Computed values

Crystal, Symmetry, Case, Method, Remark, Result
(0001)-oriented C40 TaSi2 surface, No. 181, 8.8 Å thick film, PBE, -, surface energy 2.34 J m⁻²
ordered ZnSe0.5S0.5, No. 115, "P substitutional on S, 1-in-8 replacement", r²SCAN, doubtful, ΔE_sub 2.41 eV
Li4Ag2InBi, No. 160, "neutral Li antisite on the Ag site (next to 1 Bi, 3 In and 10 Li), supercell size: 32 atoms, reference: pure elements", PET-OMat-S (machine-learned potential), -, formation energy 0.00 eV
SnCu, -, "(10-10) slab, thickness ~11 Å, Bi replacing the outermost Sn atoms", PBEsol, -, mean distance to the closest neighbouring atom 2.563 Å; thickness excluding van der Waals radii 9.445 Å; first-neighbor distance from a substitutional site to the film's host atoms 2.706 Å